Simulation summary

optB88-vdW//rev-vdW-DF2 predicts that the CCHCHC* + O* → CCHCC* + OH* step on the (110) surface of Mo (remark: the same calculation in rev-vdW-DF2 missed its lab check) has a barrier height from the separately adsorbed reactants of 2.34 eV.
rev-vdW-DF2 predicts that the NH<sub>2</sub>* + O* → NH* + OH* step on the (10-15) surface of Ru (remark: this method missed its lab check) has a barrier height from the separately adsorbed reactants of 1.49 eV.